Simulation summary

Formula & Space group & Method & Remark & net magnetization [μ_B/atom] \\
\hline
Rb2KTbF6 & R3 & DFT (PBEsol) & 4f moments left out & 0.00 \\
ThIr2Si2 & P4/nmm & DFT (r2SCAN) & - & 0.00 \\
NaInAl2Te4 & I422 & r2SCAN+rVV10 & - & 0.00 \\
V3BC2 & Cmcm & DFT (r2SCAN) & - & 0.00 \\
CsLaZnTe3 & Cmcm & r2SCAN+rVV10 & - & 0.00 \\
Ta3WH4 & P2/m & DFT (r2SCAN) & - & 0.00 \\
ScMoO4 & C2/m & r2SCAN+rVV10 & - & 0.00 \\
NaZnGe & P63/mmc & DFT (r2SCAN) & - & 0.00 \\
RhReAs2Te2 & P21 & DFT (r2SCAN) & - & 0.00 \\
LiMg2In & Fm-3m & DFT (PBE) & - & 0.00 \\
Ta2Sn & Cmcm & DFT (r2SCAN) & - & 0.00 \\
KCu2S2 & P42/m & r2SCAN+rVV10 & - & 0.00 \\
Ba2SrO3 & I4/mmm & r2SCAN+rVV10 & - & 0.00 \\
Al2CF2 & I-4m2 & r2SCAN+D4 & - & 0.00 \\
Li4MgP2 & Pmm2 & DFT (r2SCAN) & - & 0.00 \\
MgHgCd2 & I4/mmm & DFT (r2SCAN) & - & 0.00 \\